crystal, functional, result
gaseous NbI2, r2SCAN-D4//PBE0-D3(BJ), BS-doublet energy relative to the quartet state 49.7 kJ mol⁻¹
gaseous MoOBr, ωB97M(2)//PBE0-D3(BJ), energy of the broken-symmetry doublet relative to the quartet 46.2 kJ/mol
gaseous CrF3, ωB97M(2)//PBE0-D3(BJ), BS-doublet energy relative to the quartet state 80.4 kJ mol⁻¹
gaseous WOBr, ωB97M-V//PBE0-D3(BJ), energy of the broken-symmetry doublet relative to the quartet 46.5 kJ/mol
gaseous RuHCl2, PBE0-D3(BJ), BS-doublet energy relative to the quartet state 57.3 kJ mol⁻¹
gaseous VI2, r2SCAN-D4//PBE0-D3(BJ), BS-doublet energy relative to the quartet state 83.1 kJ mol⁻¹